rock-salt CaTe (Fm-3m), (110) surface, 4.5 Å film by LAK (remark: doubtful: it includes the strain energy of another functional's geometry) → surface energy per unit area 0.54 J m⁻²
zinc-blende CdSe (110) surface, 4.4 Å film by MS2 (remark: doubtful: it includes the strain energy of another functional's geometry) → surface energy per unit area 0.28 J m⁻²
Nb2W5 (001) surface (C2/m), 15.7 Å film by DFT-PBE (remark: doubtful: it includes the strain energy of another functional's geometry) → surface energy per unit area 3.54 J m⁻²
TaNbAs4 (010) surface (Cm), 6.7 Å film by DFT-PBEsol → surface energy per unit area 1.81 J m⁻²
hcp Cu (P63/mmc), (0001) surface, 6.2 Å film by EAM (force field) → surface energy per unit area 1.21 J m⁻² [lab value: Cu (Fm-3m): mean surface energy 1.65 J/m² (solid-vapor)]
cotunnite-type SrH2 (Pnma), (001) surface, 10.8 Å film by RPBE (remark: doubtful: it includes the strain energy of another functional's geometry) → surface energy per unit area 0.43 J m⁻²
α-quartz SiO2 (0001) surface, 9.1 Å film by DFT-PBEsol → surface energy per unit area 2.37 J m⁻² [lab value: SiO2 (quartz, P3121): mean surface energy 0.78 J/m² (powder)]
Sc4InN5 (100) surface (C2/m), 9.2 Å film by DFT-r2SCAN → surface energy per unit area 3.44 J m⁻²
SnSi3CGe3 (010) surface (Cm), 9.6 Å film by DFT-PBEsol → surface energy per unit area 1.16 J m⁻²
Fe (Fm-3m), (110) surface, 10.8 Å film by DFT-PBEsol (remark: doubtful) → surface energy per unit area 3.62 J m⁻² [lab value: Fe (δ, Im-3m): mean surface energy 1.91 J/m² (at melting point, in argon, zero creep)]
cubic Cs2SnBr6 (111) surface, 6.2 Å film by DFT-PBEsol → surface energy per unit area 0.06 J m⁻²
rutile GeO2 (100) surface, 11.2 Å film by DFT-r2SCAN (remark: doubtful: it includes the strain energy of another functional's geometry) → surface energy per unit area 1.24 J m⁻²